DFT results

Calculations on a Fe dopant on a vanadium site (Fe_V) in Nb-V-Ga compound NbV2Ga2 in P4/mbm (1 in every 12 substituted) with PET-OMat-S (machine-learned potential) yield a ΔE_sub of 0.62 eV.

With r2SCAN meta-GGA, we obtain for hafnium selenide (Hf5Se4) in I4/m a theoretical E_gap of 0.00 eV.

With PBEsol+DMFT, we obtain for a (100)-oriented surface of Mg-Mn compound Mg13Mn in C2/m (12.3 Å thick film) (remark: not the ground state) a largest screened d-shell local moment in the paramagnetic phase of 3.263 Bohr magnetons and a max. d-shell μ_inst of 3.402 Bohr magnetons.

Calculations on a (100)-oriented film of magnesium zinc oxide (MgZn3O4) (approximately 11 Å thick) with r2SCAN meta-GGA yield a theoretical lowest direct bandgap of 2.148 eV.

Calculations on copper germanide (Cu7Ge) in Immm with HSE06 hybrid DFT yield a volume of 12.3 Å3/atom.

With DFT (PBEsol), we obtain for a (10-10)-oriented surface of Mn-Fe-Al compound Mn2Fe3Al4 in P-3m1 (14.1 Å thick film) a specific surface energy of 2.43 J m⁻².

Calculations on In3S6Sb(010) in P21/m (3.8 Å thick film) with rMS-RPBEl yield a valence band maximum below the vacuum level of 6.08 eV.

With DFT (PBEsol), we obtain for a (10-10)-oriented surface of Pd-Ni compound PdNi2 in P-3m1 (4.5 Å thick film) a DOS within ~0.2 eV of EF of 1.832 states/eV per atom, a near-EF spin polarization of -68.05 % and a largest single-site spin moment (m_max) of 0.828 Bohr magnetons.

With r2SCAN meta-GGA, we obtain for lithium titanium oxide (Li3Ti4O8) in C2/m an a of 8.098 Å, a cell parameter along the b axis of 8.317 Å, a c-axis lattice parameter of 5.764 Å and a conventional unit cell angle β of 134.2 °.

With DFT-LDA, we obtain for chromium nitride (CrN) in I4/mmm a DOS within ~0.4 eV of EF of 0.824 states/eV per atom and a largest single-site spin moment (m_max) of 2.455 Bohr magnetons. Experimentally, CrN (NaCl type) has an ordered moment of 2.4 μB (for Cr, low temperature, neutron diffraction).

Calculations on a (001)-oriented surface of scandium zirconium carbide (Sc2Zr3C4) in C2/m (14.1 Å thick film) with vdW-DF3-opt2 yield a DOS within ~0.2 eV of EF of 0.485 states/eV per atom.

Calculations on the (110) surface of TiHg in P4/mmm (12.7 Å film) with r2SCAN meta-GGA yield a net magnetization of 0.66 μ_B/atom.

With HSE06 hybrid DFT, we obtain for the neutral Pb self-interstitial (Pb_i) in potassium lead chromium oxide (K2PbCr2O8) in R-3m (26-atom cell, chemical potentials of the pure elements) (remark: doubtful: it includes the strain energy of another functional's geometry) a formation energy E_f of 4.98 eV.

With PBEsol+SOC, we obtain for ClCoHO in P63mc a largest single-site spin moment (m_max) of 2.571 Bohr magnetons and a magnitude of the largest atomic orbital magnetic moment of 0.149 Bohr magnetons.

Calculations on the neutral Sr self-interstitial (Sr_i) in OSb2Sr2Zn2 in P63/mmc (42-atom cell, chemical potentials of the pure elements) with r2SCAN meta-GGA (remark: doubtful) yield a formation energy E_f of 2.15 eV.

With vdW-DF-cx, we obtain for an Ag dopant on an Au site (Ag_Au) (12-fold site) in Mg-Au-Bi compound MgAu5Bi in P4/mmm (1 in every 20 substituted) (remark: doubtful: it includes the strain energy of another functional's geometry) a ΔE_sub of 0.18 eV.

With HSEsol, we obtain for a (001)-oriented surface of Pd-In-Ga compound Pd8InGa2 in Immm (12.1 Å thick film) (remark: doubtful: it includes the strain energy of another functional's geometry) a specific surface energy of 1.62 J m⁻².

With r2SCAN+SOC, we obtain for the Co-Sn compound CoSn2 in I4/mcm a DOS within ~0.4 eV of EF of 0.489 states/eV per atom.

With mBEEF, we obtain for the (110) surface of HfMoSi4 in P4/mmm (9.1 Å film) an E_vac − EF of 4.25 eV.

With DFT-LDA, we obtain for indium selenide (In5Se8) in I-4m2 a DOS within ~0.4 eV of EF of 0.569 states/eV per atom.

Calculations on TiRh2Sn in I4/mmm with HSE06 hybrid DFT yield a theoretical E_gap of 0.00 eV.

With DFT (PBEsol), we obtain for a (110)-oriented surface of palladium boride (Pd2B) in Pnnm (6.9 Å thick film) a specific surface energy of 1.59 J m⁻².

Calculations on an Au dopant on a Cd site (Au_Cd) (site 2 of 3) in cadmium mercury oxide (Cd5HgO6) in C2/m (1 in every 15 substituted) with r2SCAN meta-GGA yield a ΔE_sub of 3.32 eV.

Calculations on a (010)-oriented surface of Mo-Ru-Ni compound MoRuNi in P21/m (8.4 Å thick film) with r2SCAN meta-GGA yield a mean distance to the closest neighbouring atom of 2.509 Å, a geometric slab thickness excluding atomic radii of 6.256 Å and a minimum atomic pair distance r_min of 2.490 Å.

Calculations on Ag substituting for Au (next to 9 Au and 1 In) in Au5In in P4/mmm (1 in 20) with mBEEF (remark: doubtful: it includes the strain energy of another functional's geometry) yield a ΔE_sub of -0.10 eV.

Calculations on K3OBr in P4/mbm with r2SCAN+D4 yield an E_form of -1.56 eV atom⁻¹.

Calculations on an Ag dopant on a Co site (Ag_Co) in cobalt aluminum silicide (Co2AlSi2) in P-3m1 (1 in every 12 substituted) with DFT-LDA (remark: doubtful: it includes the strain energy of another functional's geometry) yield a ΔE_sub of 2.54 eV.

Calculations on TiWB2 in Pmc21 with BLYP (remark: doubtful: it includes the strain energy of another functional's geometry) yield an E_form of -0.63 eV atom⁻¹.

With r2SCAN meta-GGA, we obtain for the Sc-Pt-Ni-Au compound Sc4PtNi2Au in R-3m a DOS within ~0.2 eV of EF of 0.614 states/eV per atom.

Calculations on a Hf dopant on a Ti site (Hf_Ti) in Ti-Al-Sn compound Ti2AlSn in P4/mmm (1 in every 16 substituted) with r2SCAN meta-GGA yield a ΔE_sub of 0.18 eV.

With SOGGA, we obtain for a (10-10)-oriented film of Rh-In-Sn compound Rh2In2Sn (~8 Å thick, indexed on the ordered crystal's axes, outermost In replaced by Pb) a DOS within ~0.2 eV of EF of 0.526 states/eV per atom.

Calculations on a (0001)-oriented surface of Rh-In compound Rh2In3 in P-3m1 (21.9 Å thick film) with r2SCAN meta-GGA yield a mean distance to the closest neighbouring atom of 2.723 Å, a geometric slab thickness excluding atomic radii of 20.29 Å and a minimum atomic pair distance r_min of 2.713 Å.